Relaxed structures from a DFT study of Be on Si's site next to Mg on Si's site in SiC (P63mc)

They can include metastable forms and reference structures, such as a clean host or a free molecule. Learned potentials proposed many of the starting structures, and made any amorphous part.

A periodic cell (BeC200MgSi198, charge -1, net moment 1 μB), relaxed in HSE06:
400
Lattice="15.3638 0 0 -7.6819 13.3055 0 0 0 20.1123" pbc="T T T"
Si -1.538 2.662 -0.001
Si -3.073 5.323 -0.001
Si -0.001 5.323 0
Si 3.072 5.321 0
Si -1.536 7.983 -0.001
Si 1.536 7.982 0
Si 4.608 7.982 -0.001
C 3.059 0.005 1.867
C 12.292 0.002 1.878
C 15.359 0.002 1.881
C -1.539 2.663 1.885
C 1.532 2.663 1.883
C 4.607 2.659 1.883
C 7.679 2.661 1.881
C 10.754 2.662 1.882
C -3.074 5.324 1.885
C -0.001 5.324 1.886
C 3.072 5.321 1.886
C 6.142 5.323 1.878
C 9.22 5.325 1.878
C -4.609 7.983 1.881
C -1.537 7.985 1.885
C 1.537 7.982 1.885
C 4.609 7.982 1.884
C 7.682 7.983 1.883
C -3.075 10.64 1.87
C 0.001 10.642 1.88
C 3.073 10.64 1.878
C 6.145 10.644 1.882
C 9.215 10.645 1.879
C -1.54 13.303 1.875
C 1.535 13.304 1.881
Si -0.003 1.776 2.514
Si 3.068 1.775 2.51
Si 6.142 1.769 2.513
Si 9.217 1.776 2.509
Si 12.289 1.775 2.513
Si -1.538 4.437 2.516
Si 1.534 4.437 2.515
Si 4.609 4.433 2.515
Si 7.681 4.441 2.504
Si 10.754 4.436 2.514
Si -3.072 7.099 2.515
Si 0 7.099 2.517
Si 3.072 7.095 2.516
Si 6.145 7.095 2.513
Si 9.219 7.097 2.513
Si -4.612 9.758 2.505
Si -1.535 9.761 2.515
Si 1.535 9.756 2.518
Si 4.609 9.755 2.512
Si 7.681 9.757 2.512
Si -6.152 12.419 2.506
Si -3.089 12.418 2.477
Si -0.004 12.413 2.511
Si 3.076 12.414 2.498
Si 6.143 12.418 2.511
C -3.117 12.413 4.344
C -0.005 1.776 4.405
C 3.065 1.775 4.401
C 6.14 1.76 4.405
C 9.218 1.775 4.396
C 12.289 1.774 4.405
C -1.538 4.438 4.406
C 1.534 4.438 4.406
C 4.61 4.428 4.407
C 7.682 4.446 4.379
C 10.755 4.436 4.406
C -3.071 7.102 4.406
C -0.001 7.102 4.407
C 3.075 7.093 4.407
C 6.147 7.095 4.404
C 9.223 7.1 4.405
C -4.615 9.76 4.393
C -1.537 9.768 4.404
C 1.536 9.757 4.403
C 4.611 9.753 4.402
C 7.681 9.757 4.403
C -6.161 12.419 4.396
C -0.008 12.414 4.4
C 3.086 12.407 4.382
C 6.142 12.417 4.402
Si 3.052 0.001 5.016
Si 12.29 -0.001 5.025
Si 15.355 0.002 5.026
Si 4.609 2.65 5.031
Si 1.531 2.665 5.028
Si 7.677 2.67 5.022
Si 10.751 2.66 5.029
Si 13.824 2.665 5.029
Si -3.074 5.328 5.029
Si -0.002 5.329 5.03
Si 3.075 5.319 5.03
Si 6.149 5.319 5.027
Si 9.216 5.324 5.026
Si -4.604 7.994 5.026
Si -1.536 7.996 5.031
Si 1.539 7.986 5.034
Si 4.611 7.98 5.028
Si 7.684 7.983 5.027
Si -6.148 10.647 5.025
Si 3.072 10.637 5.026
Si 6.144 10.643 5.027
Si -3.073 10.666 5.001
Si -1.578 13.265 4.99
Si 1.539 13.299 4.984
Si 0 10.646 5.074
C 7.679 2.769 6.846
C -1.847 13.026 6.812
C 1.744 13.176 6.823
C 3.005 0.01 6.902
C 15.349 0.003 6.912
C 4.61 2.638 6.915
C -1.54 2.668 6.915
C 1.526 2.671 6.914
C 10.756 2.663 6.914
C -3.069 5.333 6.914
C -0.002 5.33 6.914
C 3.077 5.313 6.915
C 6.14 5.329 6.913
C 9.232 5.342 6.912
C -4.589 8.021 6.911
C -1.526 7.999 6.914
C 1.545 7.971 6.918
C 4.617 7.979 6.913
C 7.688 7.985 6.913
C 0.026 10.627 6.922
C 3.102 10.627 6.911
C 6.15 10.643 6.913
C -3.134 10.701 6.859
C 9.209 10.651 6.911
C 4.629 13.303 6.911
Si 1.505 0.902 7.546
Si 13.828 0.895 7.547
Si 3.076 3.539 7.545
Si 6.155 3.536 7.537
Si 9.204 3.543 7.538
Si -0.005 3.559 7.544
Si 12.287 3.557 7.544
Si -1.534 6.226 7.544
Si 1.541 6.207 7.544
Si 4.61 6.205 7.544
Si 7.684 6.208 7.541
Si 10.767 6.229 7.544
Si 0.013 8.897 7.545
Si 3.078 8.857 7.546
Si 6.15 8.869 7.543
Si 9.224 8.881 7.542
Si 4.615 11.529 7.547
Si 7.677 11.536 7.544
Si -4.624 11.563 7.548
Si 4.556 0.85 7.551
Mg 7.601 0.769 7.562
Si 10.78 0.896 7.557
Si -3.027 8.923 7.554
Si 1.527 11.473 7.56
Be -1.362 11.541 7.658
C 1.531 0.89 9.437
C 4.609 0.877 9.439
C 10.753 0.884 9.443
C 13.826 0.889 9.438
C 3.074 3.544 9.436
C 6.15 3.539 9.434
C 9.214 3.544 9.434
C -0.002 3.551 9.436
C 12.289 3.552 9.436
C -1.535 6.214 9.436
C 1.54 6.206 9.437
C 4.613 6.205 9.436
C 7.683 6.208 9.433
C 10.757 6.216 9.434
C -3.065 8.883 9.435
C 0.009 8.868 9.44
C 3.079 8.866 9.438
C 6.149 8.869 9.435
C 9.221 8.874 9.433
C -4.609 11.536 9.435
C 1.545 11.524 9.447
C 4.613 11.53 9.438
C 7.682 11.533 9.436
C -1.524 11.526 9.468
C 7.681 0.865 9.61
Si -3.039 10.67 10.046
Si -0.002 0.001 10.058
Si 3.076 0 10.059
Si 12.287 -0.001 10.06
Si 4.617 2.65 10.052
Si 7.682 2.63 10.07
Si -1.539 2.664 10.056
Si 1.536 2.663 10.056
Si 10.748 2.66 10.054
Si -3.072 5.327 10.055
Si 0.001 5.326 10.055
Si 3.076 5.318 10.055
Si 6.15 5.311 10.052
Si 9.219 5.316 10.051
Si -4.601 7.993 10.051
Si -1.528 7.994 10.054
Si 1.537 7.985 10.056
Si 4.613 7.979 10.056
Si 7.686 7.982 10.053
Si -6.139 10.648 10.055
Si 3.072 10.643 10.061
Si 6.147 10.644 10.057
Si -0.018 10.654 10.055
Si -1.523 13.274 10.078
Si 1.52 13.302 10.083
C -0.001 0 11.944
C 3.069 -0.001 11.947
C -1.537 2.662 11.943
C 1.536 2.661 11.943
C 4.611 2.658 11.943
C 10.754 2.66 11.944
C -3.072 5.323 11.942
C 0.001 5.323 11.943
C 3.075 5.32 11.943
C 6.148 5.321 11.943
C 9.22 5.323 11.941
C -4.607 7.985 11.94
C -1.535 7.985 11.943
C 1.541 7.981 11.945
C 4.613 7.98 11.943
C 7.684 7.982 11.941
C -6.145 10.644 11.943
C -3.079 10.643 11.948
C 3.08 10.639 11.949
C 6.148 10.642 11.944
C 4.612 13.303 11.947
C 7.683 2.673 11.967
C 0.01 10.639 11.956
C -1.553 13.299 11.981
C 1.556 13.292 11.976
Si 0 1.774 12.57
Si 3.076 1.772 12.57
Si 6.149 1.768 12.576
Si 9.216 1.769 12.575
Si 12.289 1.773 12.57
Si -1.536 4.436 12.569
Si 1.538 4.435 12.569
Si 4.613 4.431 12.568
Si 7.684 4.435 12.578
Si 10.754 4.434 12.568
Si -3.07 7.099 12.567
Si 0.001 7.099 12.569
Si 3.075 7.094 12.57
Si 6.148 7.093 12.568
Si 9.222 7.096 12.566
Si -4.605 9.759 12.569
Si -1.535 9.764 12.569
Si 1.538 9.757 12.574
Si 4.612 9.754 12.571
Si 7.685 9.756 12.568
Si -6.145 12.418 12.57
Si -3.075 12.413 12.583
Si -0.001 12.416 12.577
Si 3.078 12.412 12.585
Si 6.146 12.417 12.571
C 0 1.774 14.463
C 3.073 1.774 14.464
C 6.145 1.776 14.472
C 9.22 1.773 14.47
C 12.291 1.773 14.464
C -1.536 4.435 14.462
C 1.537 4.435 14.462
C 4.61 4.434 14.463
C 7.683 4.44 14.471
C 10.755 4.435 14.463
C -3.072 7.096 14.462
C 0.001 7.096 14.463
C 3.075 7.094 14.463
C 6.147 7.095 14.462
C 9.22 7.096 14.461
C -4.611 9.755 14.464
C -1.537 9.757 14.466
C 1.541 9.755 14.469
C 4.612 9.754 14.465
C 7.683 9.756 14.462
C -6.147 12.417 14.464
C -3.08 12.415 14.476
C 0.001 12.416 14.473
C 3.08 12.413 14.476
C 6.147 12.417 14.464
Si 0 -0.001 15.082
Si 3.071 -0.001 15.085
Si -1.537 2.661 15.082
Si 1.537 2.661 15.081
Si 4.61 2.66 15.084
Si 7.682 2.662 15.084
Si 10.754 2.66 15.084
Si -3.073 5.323 15.081
Si 0 5.323 15.082
Si 3.074 5.321 15.082
Si 6.146 5.322 15.084
Si 9.219 5.323 15.084
Si -4.609 7.983 15.081
Si -1.536 7.984 15.081
Si 1.538 7.982 15.083
Si 4.611 7.981 15.082
Si 7.683 7.982 15.081
Si -6.145 10.643 15.082
Si -3.074 10.642 15.085
Si 0.001 10.643 15.084
Si 3.076 10.641 15.088
Si 6.147 10.642 15.082
Si -1.538 13.304 15.084
Si 1.538 13.303 15.085
Si 4.611 13.304 15.086
C -0.001 0 16.968
C 3.07 0.001 16.971
C 6.145 -0.001 16.971
C 9.219 -0.001 16.972
C 12.292 0 16.972
C -1.537 2.662 16.969
C 1.535 2.662 16.968
C 4.607 2.661 16.971
C 7.682 2.661 16.972
C 10.756 2.661 16.971
C -3.072 5.322 16.969
C 0 5.322 16.969
C 3.072 5.321 16.969
C 6.144 5.322 16.971
C 9.219 5.322 16.971
C -4.609 7.982 16.968
C -1.536 7.982 16.969
C 1.537 7.981 16.971
C 4.61 7.982 16.969
C 7.682 7.982 16.968
C -3.074 10.642 16.971
C 0.001 10.642 16.971
C 3.074 10.642 16.974
C 6.146 10.643 16.969
C 9.217 10.644 16.969
Si 1.534 0.888 17.595
Si 4.608 0.887 17.596
Si 7.682 0.886 17.596
Si 10.754 0.887 17.598
Si 13.827 0.888 17.597
Si -0.001 3.549 17.597
Si 3.072 3.548 17.598
Si 6.145 3.547 17.598
Si 9.218 3.548 17.598
Si 12.291 3.549 17.597
Si -1.536 6.209 17.597
Si 1.536 6.208 17.598
Si 4.608 6.208 17.598
Si 7.682 6.208 17.597
Si 10.756 6.209 17.597
Si -3.072 8.868 17.596
Si 0 8.869 17.598
Si 3.073 8.868 17.598
Si 6.146 8.869 17.597
Si 9.218 8.869 17.596
Si -4.61 11.531 17.595
Si -1.536 11.53 17.596
Si 1.536 11.53 17.598
Si 4.61 11.531 17.598
Si 7.681 11.531 17.596
C 1.531 0.89 19.484
C 4.607 0.887 19.487
C 7.681 0.887 19.487
C 10.754 0.887 19.489
C 13.826 0.889 19.488
C -0.002 3.549 19.489
C 3.071 3.548 19.49
C 6.144 3.548 19.489
C 9.217 3.548 19.489
C 12.291 3.549 19.489
C -1.537 6.209 19.49
C 1.536 6.208 19.49
C 4.607 6.209 19.488
C 7.681 6.209 19.488
C 10.755 6.209 19.487
C -3.073 8.867 19.486
C 0 8.868 19.489
C 3.073 8.868 19.489
C 6.145 8.87 19.489
C 9.218 8.87 19.488
C -4.611 11.531 19.486
C -1.536 11.53 19.486
C 1.536 11.53 19.489
C 4.609 11.531 19.489
C 7.68 11.532 19.488
Si 3.066 0.003 20.1
Si 6.145 -0.001 20.105
Si 9.217 -0.001 20.109
Si 12.291 0.001 20.107
Si 15.361 0.001 20.108
Si 1.534 2.662 20.11
Si 4.608 2.66 20.11
Si 7.68 2.66 20.11
Si 10.754 2.662 20.11
Si 6.143 5.322 20.108
Si 9.219 5.323 20.108
Si -4.609 7.982 20.108
Si 7.682 7.982 20.11
Si -3.073 10.641 20.102
Si 0 10.643 20.11
Si 3.072 10.642 20.108
Si 6.145 10.644 20.11
Si 9.217 10.644 20.107

A periodic cell (BeC200MgSi198, charge -2), relaxed in HSE06:
400
Lattice="15.3638 0 0 -7.6819 13.3055 0 0 0 20.1123" pbc="T T T"
Si 6.145 0 -0.002
Si -1.536 2.66 -0.002
Si 1.536 2.66 0
Si 4.609 2.661 -0.001
Si 7.68 2.662 0
Si 10.753 2.661 -0.002
Si -3.072 5.32 0.001
Si 0 5.32 0.001
Si 3.073 5.322 0.001
Si 6.145 5.322 -0.001
Si 9.217 5.322 0.001
Si -4.609 7.981 -0.002
Si -1.535 7.982 -0.002
Si 1.537 7.982 -0.001
Si 4.609 7.982 -0.002
C -1.536 2.658 1.882
C 1.536 2.658 1.885
C 4.609 2.66 1.884
C 7.679 2.66 1.884
C 10.753 2.66 1.882
C -3.071 5.319 1.887
C -0.001 5.319 1.888
C 3.073 5.321 1.886
C 6.145 5.321 1.885
C 9.217 5.321 1.885
C -4.608 7.98 1.883
C -1.535 7.982 1.883
C 1.537 7.981 1.885
C 4.609 7.981 1.884
C 7.683 7.98 1.883
C -6.142 10.64 1.88
C -3.071 10.642 1.883
C 0.001 10.643 1.883
C 3.072 10.641 1.88
C 6.147 10.64 1.881
C -7.681 13.303 1.882
C -4.607 13.303 1.881
C -1.537 13.304 1.883
C 1.533 13.304 1.879
C 4.607 13.304 1.88
Si -0.002 1.772 2.516
Si 3.073 1.771 2.513
Si 6.145 1.772 2.516
Si 9.216 1.772 2.512
Si 12.291 1.774 2.512
Si -1.536 4.428 2.522
Si 1.537 4.432 2.517
Si 4.609 4.433 2.517
Si 7.682 4.434 2.517
Si 10.754 4.433 2.516
Si -3.07 7.094 2.514
Si 0.001 7.094 2.516
Si 3.073 7.094 2.517
Si 6.146 7.095 2.516
Si 9.22 7.094 2.516
Si -4.606 9.754 2.513
Si -1.534 9.755 2.515
Si 1.537 9.755 2.514
Si 4.609 9.756 2.512
Si 7.685 9.754 2.51
Si -6.143 12.414 2.509
Si -3.072 12.416 2.514
Si -0.001 12.417 2.514
Si 3.068 12.416 2.506
Si 6.145 12.416 2.508
C -0.002 1.768 4.404
C 3.075 1.768 4.399
C 6.144 1.772 4.404
C 9.212 1.771 4.397
C 12.288 1.774 4.396
C -1.536 4.423 4.414
C 1.537 4.431 4.405
C 4.609 4.433 4.407
C 7.681 4.434 4.407
C 10.754 4.433 4.402
C -3.068 7.094 4.4
C 0.003 7.094 4.404
C 3.074 7.094 4.407
C 6.147 7.095 4.406
C 9.221 7.093 4.405
C -4.603 9.752 4.401
C -1.532 9.754 4.405
C 1.538 9.755 4.404
C 4.611 9.756 4.401
C 7.688 9.753 4.398
C -6.14 12.41 4.394
C -3.072 12.414 4.404
C -0.003 12.416 4.403
C 3.062 12.414 4.387
C 6.143 12.415 4.392
Si 9.215 0 5.03
Si 1.537 2.653 5.027
Si 4.608 2.657 5.03
Si 7.681 2.658 5.031
Si 10.749 2.655 5.029
Si -3.072 5.318 5.03
Si -0.001 5.318 5.032
Si 3.071 5.318 5.033
Si 6.146 5.32 5.032
Si 9.221 5.318 5.034
Si -4.603 7.978 5.029
Si -1.533 7.979 5.031
Si 1.538 7.982 5.032
Si 4.61 7.983 5.029
Si 7.686 7.981 5.028
Si -6.138 10.638 5.022
Si -3.068 10.641 5.028
Si 0.003 10.644 5.03
Si 3.073 10.647 5.024
Si 6.152 10.642 5.017
Si -4.609 13.301 5.027
Si -1.537 13.303 5.03
Si 4.595 13.304 5.002
Si 7.686 13.295 5.014
Si 13.823 2.645 5.054
C 9.213 0.001 6.907
C 1.541 2.648 6.897
C 4.607 2.658 6.912
C 7.676 2.66 6.912
C 10.74 2.652 6.892
C -3.07 5.323 6.898
C -0.001 5.319 6.903
C 3.071 5.319 6.916
C 6.144 5.322 6.915
C 9.219 5.32 6.915
C -4.602 7.978 6.91
C -1.53 7.981 6.914
C 1.543 7.985 6.916
C 4.612 7.985 6.913
C 7.687 7.982 6.912
C -6.131 10.633 6.904
C -3.065 10.64 6.912
C 0.006 10.645 6.914
C 3.079 10.65 6.908
C 6.16 10.64 6.894
C -4.611 13.299 6.911
C -1.54 13.304 6.913
C 4.576 13.294 6.859
C 7.692 13.282 6.883
C 13.818 2.632 6.955
Si 13.803 0.8 7.518
Si 1.525 0.881 7.536
Si 4.604 0.885 7.544
Si 7.68 0.887 7.549
Si 3.067 3.54 7.55
Si 6.142 3.545 7.546
Si -1.537 6.197 7.545
Si 1.532 6.207 7.55
Si 4.606 6.21 7.546
Si 7.684 6.207 7.546
Si -3.066 8.865 7.544
Si 0.005 8.871 7.545
Si 3.081 8.884 7.543
Si 6.151 8.873 7.54
Si 9.229 8.863 7.542
Si -4.601 11.526 7.541
Si -1.531 11.532 7.544
Si 1.544 11.543 7.544
Si 4.631 11.548 7.513
Si 7.7 11.517 7.533
Si 10.75 0.891 7.577
Si 0.014 3.541 7.563
Si 9.218 3.542 7.554
Si 12.254 3.549 7.566
Si 10.762 6.202 7.551
C 13.705 0.426 9.349
C 1.506 0.876 9.428
C 4.594 0.885 9.435
C 7.655 0.891 9.438
C 10.709 0.918 9.428
C 3.092 3.541 9.439
C 0.129 3.604 9.377
C 6.131 3.554 9.435
C 9.164 3.561 9.44
C 12.109 3.632 9.367
C -1.539 6.205 9.433
C 1.549 6.243 9.438
C 4.605 6.221 9.436
C 7.675 6.217 9.435
C 10.742 6.237 9.439
C -3.064 8.871 9.435
C 0.007 8.881 9.435
C 3.103 8.93 9.434
C 6.155 8.874 9.431
C 9.23 8.862 9.433
C -4.591 11.526 9.433
C -1.527 11.534 9.434
C 7.739 11.474 9.425
C 1.546 11.556 9.434
C 4.714 11.57 9.377
Mg 13.753 2.577 10.041
Si 1.527 2.671 10.048
Si 10.726 2.668 10.039
Si 0.002 5.302 10.047
Si 12.27 5.303 10.043
Si 6.137 0.004 10.056
Si 9.231 0.039 10.052
Si 4.608 2.662 10.057
Si 7.662 2.667 10.056
Si 3.068 5.322 10.053
Si 6.14 5.328 10.054
Si 9.215 5.325 10.053
Si -4.604 7.983 10.057
Si -1.529 7.974 10.053
Si 1.552 8.015 10.057
Si 4.616 8.001 10.055
Si 7.689 7.986 10.055
Si -6.11 10.622 10.059
Si -3.058 10.643 10.055
Si 0.016 10.656 10.055
Si 3.107 10.74 10.065
Si 6.184 10.657 10.054
Si 7.669 13.234 10.067
Si -4.626 13.303 10.054
Be 12.177 0.182 10.188
C 6.139 0.002 11.944
C 9.209 0.01 11.947
C 1.532 2.657 11.945
C 4.606 2.661 11.946
C 7.672 2.665 11.946
C 10.745 2.668 11.948
C -3.073 5.32 11.943
C -0.002 5.32 11.943
C 3.07 5.325 11.943
C 6.142 5.327 11.942
C 9.216 5.328 11.944
C -4.604 7.986 11.946
C -1.532 7.984 11.941
C 1.542 7.996 11.942
C 4.611 7.993 11.941
C 7.684 7.989 11.942
C -6.135 10.641 11.946
C -3.067 10.645 11.943
C 0.005 10.651 11.942
C 3.083 10.671 11.943
C 6.151 10.655 11.939
C -4.615 13.304 11.942
C 7.678 13.299 11.948
C 12.272 0.018 11.99
C 13.819 2.646 12.123
Si -0.023 1.779 12.587
Si 3.062 1.777 12.568
Si 6.142 1.777 12.571
Si 9.222 1.783 12.568
Si 12.291 1.768 12.595
Si -1.54 4.406 12.579
Si 1.527 4.429 12.565
Si 4.605 4.437 12.567
Si 7.682 4.438 12.567
Si 10.758 4.429 12.566
Si -3.068 7.085 12.566
Si 0.004 7.09 12.563
Si 3.074 7.1 12.565
Si 6.146 7.102 12.566
Si 9.221 7.097 12.568
Si -4.603 9.755 12.573
Si -1.529 9.757 12.566
Si 1.548 9.772 12.563
Si 4.614 9.774 12.563
Si 7.682 9.766 12.568
Si -6.155 12.42 12.572
Si -3.076 12.42 12.568
Si 0.004 12.429 12.567
Si 6.107 12.448 12.558
Si 3.09 12.457 12.572
C 0.017 1.761 14.492
C 3.074 1.774 14.465
C 6.143 1.775 14.466
C 9.211 1.778 14.469
C 12.268 1.775 14.507
C 1.535 4.434 14.466
C 4.608 4.437 14.463
C 7.68 4.439 14.464
C 10.754 4.439 14.469
C -1.536 4.456 14.487
C -3.072 7.1 14.464
C 0.004 7.1 14.461
C 3.074 7.098 14.461
C 6.145 7.099 14.461
C 9.218 7.099 14.464
C -4.607 9.758 14.466
C -1.534 9.759 14.462
C 1.539 9.761 14.46
C 4.61 9.763 14.46
C 7.682 9.76 14.463
C -6.144 12.415 14.467
C -3.075 12.419 14.463
C -0.005 12.421 14.464
C 3.059 12.418 14.478
C 6.146 12.421 14.471
Si 3.07 0 15.081
Si 6.144 0.001 15.081
Si 9.216 0.003 15.084
Si 12.283 0.004 15.084
Si 1.535 2.657 15.089
Si 4.607 2.661 15.081
Si 7.681 2.663 15.082
Si 10.75 2.662 15.093
Si 13.823 2.661 15.066
Si -3.071 5.324 15.087
Si -0.003 5.325 15.086
Si 3.069 5.322 15.079
Si 6.145 5.324 15.08
Si 9.221 5.323 15.081
Si -4.607 7.983 15.081
Si -1.534 7.983 15.078
Si 1.537 7.987 15.077
Si 4.609 7.989 15.078
Si 7.682 7.986 15.079
Si -6.145 10.645 15.081
Si -3.071 10.645 15.081
Si 0.002 10.648 15.078
Si 3.072 10.653 15.082
Si 6.146 10.655 15.08
Si 7.68 13.303 15.089
C 3.072 0 16.971
C 6.144 0.001 16.97
C 9.214 0.002 16.975
C -1.535 2.662 16.972
C 1.54 2.663 16.978
C 4.608 2.663 16.971
C 7.679 2.664 16.972
C 10.747 2.666 16.983
C 0.003 5.325 16.976
C 3.073 5.324 16.97
C 6.144 5.324 16.969
C 9.216 5.324 16.972
C 12.288 5.325 16.978
C -4.609 7.983 16.971
C -1.535 7.983 16.969
C 1.537 7.984 16.968
C 4.609 7.984 16.968
C 7.681 7.984 16.969
C -6.145 10.643 16.971
C -3.072 10.644 16.97
C 0.001 10.645 16.968
C 3.073 10.643 16.973
C 6.145 10.643 16.972
C 4.608 13.302 16.979
C 7.682 13.301 16.98
Si 1.534 0.888 17.599
Si 4.608 0.888 17.596
Si 7.68 0.889 17.597
Si 10.754 0.889 17.598
Si 13.826 0.889 17.596
Si -0.002 3.548 17.597
Si 3.072 3.55 17.6
Si 6.144 3.549 17.597
Si 12.292 3.547 17.597
Si 9.215 3.55 17.602
Si -1.536 6.208 17.598
Si 1.536 6.21 17.599
Si 4.608 6.21 17.596
Si 7.681 6.21 17.596
Si 10.754 6.208 17.6
Si -3.072 8.869 17.596
Si 0.001 8.87 17.595
Si 3.073 8.871 17.596
Si 6.145 8.871 17.596
Si 9.219 8.869 17.596
Si -4.609 11.531 17.596
Si -1.535 11.532 17.596
Si 1.537 11.533 17.596
Si 4.609 11.532 17.599
Si 7.681 11.531 17.599
C 1.537 0.886 19.492
C 4.609 0.887 19.489
C 7.679 0.888 19.49
C 10.753 0.887 19.492
C 13.828 0.886 19.491
C 0.001 3.548 19.492
C 3.073 3.549 19.493
C 6.144 3.549 19.49
C 9.215 3.549 19.494
C 12.291 3.547 19.492
C -1.536 6.209 19.492
C 1.537 6.209 19.493
C 4.609 6.209 19.49
C 7.681 6.208 19.49
C 10.754 6.208 19.493
C -3.072 8.869 19.489
C 0.001 8.869 19.489
C 3.073 8.868 19.489
C 6.145 8.868 19.489
C 9.219 8.868 19.489
C -4.608 11.53 19.489
C -1.536 11.531 19.489
C 1.536 11.53 19.489
C 4.609 11.528 19.492
C 7.683 11.528 19.492
Si 0 -0.001 20.109
Si 3.073 -0.001 20.109
Si 9.217 0 20.108
Si 12.29 -0.001 20.109
Si 7.682 7.981 20.11
Si -6.145 10.642 20.109
Si -3.072 10.643 20.11
Si 0.001 10.643 20.11
Si 3.073 10.642 20.109
Si 6.145 10.642 20.11
